Calculated properties

Within DFT-PBEsol, ordered Hf0.25Ti0.75O2 (Cmmm) ((010) in-plane biaxial strain of +0.75%) (remark: doubtful) is found to have an electron effective mass m* of 1.01 m0.
Within DFT-PBE, CrMn3NaO8 (P-1) (remark: doubtful: the gap is so narrow that the bands may be inverted) is found to have an electron effective mass m* of 2.18 m0.
As measured, O2Ti (anatase, I41/amd) has an electron mass of 1 m_e (single crystal). O2Ti-B was studied in LAK, where its electron effective mass m* equals 2.19 m0.
Within revPBE+D3(BJ), aktashite (As4Cu6Hg3S12) (uniaxial strain ∥ [0001]: +1%) is found to have an electron effective mass m* of 0.12 m0.
AlBN2 (P3m1) (under biaxial strain of +2% in the (0001) plane, other dimensions fixed) was studied in DFT (LDA) (remark: doubtful), where its electron effective mass m* equals 0.50 m0.
Within DFT-r2SCAN, AlN3Sc2 (Immm) is found to have an electron effective mass m* of 0.34 m0.
Within DFT-PBEsol, SrSc2TiO6 (R32) is found to have an electron effective mass m* of 1.07 m0.
HfO4Si (P2) was studied in DFT-PBEsol, where its electron effective mass m* equals 0.59 m0.
Within WC, zinc-blende Si0.5Sn0.5 is found to have an electron effective mass m* of 0.13 m0.
Within r2SCAN+rVV10, ordered Cd0.5Zn0.5S (Ima2) ((100) in-plane biaxial strain of -3%) is found to have an electron effective mass m* of 0.17 m0.
O13Pb4Sb2Ti2 (Imm2) ((100) in-plane biaxial strain of -1.5%) was studied in DFT-PBE, where its electron effective mass m* equals 0.31 m0.
GaIn3SSe3 (P3m1) was studied in r2SCAN+rVV10, where its electron effective mass m* equals 0.13 m0.
Ca2IP (R-3m) was studied in DFT-PBE, where its electron effective mass m* equals 0.49 m0.
Within DFT-PBEsol, Ti4PdPt3Si4 (P-43m) is found to have an electron effective mass m* of 0.51 m0.
ordered Mg0.5Zn0.5Se (P-4m2) was studied in DFT-PBE, where its electron effective mass m* equals 0.14 m0.
Within DFT-PBE, Se4SnZr (I-4) ((001) in-plane biaxial strain of +3%) is found to have an electron effective mass m* of 0.69 m0.